First-principles data

At the HSE06 level, wurtz-stannite Li₂CdGeO₄ shows a theoretical E_g of 4.22 eV.
At the HSE06 level, K2NiF4-type dibarium stannate shows a theoretical E_g of 4.44 eV.
At the HSE06 level, Ac3NbO7 (Cmm2) shows a theoretical E_g of 4.79 eV.
At the HSE06 level, monoclinic SrPt₄P₆ (C2/c) shows a theoretical E_g of 0.79 eV.
According to HSEsol, orthorhombic RbAgCu₂Cl₄ (I222) has a theoretical E_g of 3.35 eV.
According to HSE06, rhombohedral KNbS₂ (R3m) has a theoretical E_g of 1.26 eV.
At the HSE06 level, monoclinic RbAuAl₂Te₄ (P2/m) shows a theoretical E_g of 2.40 eV.
At the HSE06 level, rhombohedral ZnTaWN₃ (R3m) (remark: without spin-orbit coupling) shows a theoretical E_g of 0.16 eV.